GGA-PBEsol predicts that B1 lanthanum nitride has a shear modulus (Hill average) of 69.24 GPa, a Young's modulus (Hill average) of 176.3 GPa, an elastic constant C11 of 220.2 GPa, an elastic constant C12 of 84.23 GPa, an elastic constant C44 of 70.08 GPa and a Poisson's ratio (Hill average) of 0.273.
MACE-MPA-0 (machine-learned potential) gives NbTaSc<sub>2</sub>O<sub>8</sub> (P1, no. 1) a shear modulus (Hill average) of 69.40 GPa, a Young's modulus (Hill average) of 181.2 GPa, a highest zone-centre vibration of the computed cell of 813.0 cm⁻¹, an energy relative to the P2 order with 75% unlike pairs of 35.13 meV/atom, a Poisson's ratio (Hill average) of 0.305 and a longitudinal speed of sound in a polycrystal of 6.641 km/s.
SevenNet-0+D3(BJ) (machine-learned potential) gives ZnIn2S2Se2 (Cmm2) a shear modulus (Hill average) of 16.79 GPa, a Young's modulus (Hill average) of 43.97 GPa, a Poisson's ratio (Hill average) of 0.309, a longitudinal speed of sound in a polycrystal of 3.544 km/s, a transverse speed of sound in a polycrystal of 1.862 km/s and an elastic Debye temperature of 211.1 K.
SevenNet-0 (machine-learned potential) gives SnZrHfSe<sub>6</sub> (P3m1, no. 156) a shear modulus (Hill average) of 15.53 GPa, a Young's modulus (Hill average) of 42.91 GPa, an elastic constant C11 of 82.45 GPa, an elastic constant C12 of 52.96 GPa, an elastic constant C13 of 50.86 GPa and an elastic constant C33 of 72.41 GPa.
SevenNet-l3i5 (machine-learned potential) predicts that Ni<sub>3</sub>PtGe<sub>4</sub> (Pm, no. 6) has a shear modulus (Hill average) of 37.38 GPa and a Young's modulus (Hill average) of 103.0 GPa.
PET-MAD-S 1.6 (machine-learned potential) predicts that In2AlSbAs2 (I-4m2) has a shear modulus (Hill average) of 27.33 GPa, a Young's modulus (Hill average) of 70.60 GPa, an elastic constant C11 of 97.46 GPa, an elastic constant C12 of 28.36 GPa, an elastic constant C13 of 43.90 GPa and an elastic constant C33 of 81.11 GPa.
r²SCAN predicts that GaIn<sub>3</sub>N<sub>4</sub> (P3m1, no. 156) has a shear modulus (Hill average) of 62.90 GPa, a Young's modulus (Hill average) of 165.4 GPa, an elastic constant C11 of 234.4 GPa, an elastic constant C12 of 109.1 GPa and an elastic constant C13 of 95.29 GPa.
MACE-MPA-0 (machine-learned potential) predicts that Au<sub>3</sub>Be<sub>4</sub>Mg (R3, no. 146) has a shear modulus (Hill average) of 27.59 GPa, a Young's modulus (Hill average) of 77.32 GPa, an elastic constant C11 of 172.1 GPa, an elastic constant C12 of 125.5 GPa, an elastic constant C13 of 101.6 GPa and an elastic constant C33 of 172.2 GPa.
GGA-PBEsol predicts that zinc germanium nitride (R3m, no. 160) (on the lattice of ZnSiN2) has a shear modulus (Hill average) of 78.66 GPa, a Young's modulus (Hill average) of 213.5 GPa, an elastic constant C11 of 376.9 GPa, an elastic constant C12 of 194.1 GPa, an elastic constant C13 of 165.4 GPa and an elastic constant C33 of 440.3 GPa.
GGA-PBE predicts that germanium (Cmcm, no. 63) has a shear modulus (Hill average) of 35.04 GPa, a Young's modulus (Hill average) of 85.94 GPa and an energy relative to the diamond structure of 85.43 meV/atom. In the lab, Ge (Fd-3m) shows a shear modulus of 54.6 GPa and a Young's modulus of 130.3 GPa (298 K, quasi-isotropic).
MACE-MPA-0+D3(BJ) (machine-learned potential) gives In<sub>3</sub>BiSeTe<sub>5</sub> (Cm, no. 8) a shear modulus (Hill average) of 12.55 GPa and a Young's modulus (Hill average) of 33.79 GPa.
PET-MAD-S 1.6+D3(BJ) (machine-learned potential) predicts that AlSc<sub>5</sub>N<sub>6</sub> (C2/m, no. 12) has a shear modulus (Hill average) of 170.6 GPa and a Young's modulus (Hill average) of 403.7 GPa.